Simulation summary

Calculations on gaseous GeMe3Br (name: bromotrimethylgermane) with ωB97M-V without VV10//ωB97X-D3(BJ) (remark: not checked against measurements) yield an α_iso (static, electronic) of 13.6 Å3.
With r2SCAN+rVV10, we obtain for the reaction MoCl5 → MoCl4* + Cl* at a full inhibitor layer of acetylacetone (enol) (bound by Hacac → C5H7O2* + ½ H2; 3.4 per nm²) on clean TiN(100) surface (surface cell area 1.78 nm²) a reacting Mo-Cl distance at the transition state of 2.77 Å and a reacting Cl-Ti distance at the transition state of 2.57 Å.
With DD-r2SCAN, we obtain for a H–C defect pair (H_{i}–C_{Si}) in 4H-silicon carbide (#186) (at a cubic (k) Si lattice site, total spin moment 1 μB in the 0 charge state and 0 μB in the -1 charge state) an acceptor ionization energy (0/1-) of 2.80 eV and a (0/1-) thermodynamic transition level below the conduction band edge of 0.71 eV.
Calculations on regular Ga-O bond near the a-Al2O3/a-InGa3Zn2O8 interface (1.3 Å into the amorphous Al2O3 from interface 1, total charge 0, reaction: among the atoms of Ga-O + H2, a step that breaks H-H and forms O-H and Al-H) with r2SCAN (remark: one path at one site in one model; a more direct path may be much lower; a higher saddle may be missing; not checked against measurements) yield an Ea,fwd of 1.51 eV and a back-reaction barrier, Eb,rev of 0.57 eV.